Calculated properties

[GGA-PBE] TiSeTe, sheet: mean NN distance = 2.658 Å, out-of-plane distance between the outermost atoms = 3.608 Å, a-axis lattice constant = 3.607 Å, cell parameter along the b axis = 6.263 Å, mean distance between the titanium site and the 6 closest atoms = 2.697 Å